SrPt₄Ga₂ (001) surface [P4₂/mnm, #136], thickness t = 4.0 Å by HSE06 => vacuum work function 3.87 eV
Mg₃Y₄Ru₂ (110) surface [P2/m, #10], thickness t = 13.6 Å by AM05 => vacuum work function 2.55 eV